1. PtPdNi2Ge4 (Pm): DFT-PBE shortest Ni–X distance (X in the first shell) 2.451 Å, largest Ni–ligand distance in the first coordination shell 2.941 Å
2. Ge1 Ni8 Si7 (Pm, no. 6): DFT-r2SCAN shortest Ni–X distance (X in the first shell) 2.261 Å, largest Ni–ligand distance in the first coordination shell 2.762 Å
3. Ge1 Ni1 Pt1 Si1 (P2_1, no. 4): DFT-PBE shortest Ni–X distance (X in the first shell) 2.405 Å, largest Ni–ligand distance in the first coordination shell 3.014 Å
4. Co4 Ni1 Si10 (C2/m, no. 12): DFT-PBE shortest Ni–X distance (X in the first shell) 2.339 Å, largest Ni–ligand distance in the first coordination shell 2.359 Å
5. Fe2 Ni1 Pt3 (P2/m, no. 10): DFT-PBE shortest Ni–X distance (X in the first shell) 2.681 Å, largest Ni–ligand distance in the first coordination shell 2.726 Å
6. Cu2 Ni2 Ru1 (C2/m, no. 12): DFT-PBEsol shortest Ni–X distance (X in the first shell) 2.497 Å, largest Ni–ligand distance in the first coordination shell 2.617 Å
7. Co2 Fe2 Ni1 (C2/m, no. 12): DFT-PBE shortest Ni–X distance (X in the first shell) 2.484 Å, largest Ni–ligand distance in the first coordination shell 2.511 Å
8. Ni2Cu3 (C2/m): DFT-r2SCAN shortest Ni–X distance (X in the first shell) 2.445 Å, largest Ni–ligand distance in the first coordination shell 2.525 Å
9. Ni3 Pt1 (C2/m, no. 12): DFT-PBE shortest Ni–X distance (X in the first shell) 2.528 Å, largest Ni–ligand distance in the first coordination shell 2.639 Å